Calculated properties

beta-sodium hydrogen sulfate was studied in r2SCAN, where its volume equals 11.6 Å³ per atom.